Task: estimate the B3LYP result for cubic Laves phase Pt2Gd.
Answer: lattice constant a 7.796 angstrom
As measured, Pt2Gd (Fd-3m) has a = 7.635 Å (MgCu2 type, X-ray diffraction).